{"formula": "the gas-phase dissociative electron attachment e⁻ + C3F3 → CFCCF⁻ + F", "case": "parent molecule: trifluoropropargyl radical", "xc": "r2SCAN-D4//ωB97X-D3(BJ)", "remark": "not checked against measurements", "minimum energy thermochemically required for the reaction at 0 K [eV]": 3.14}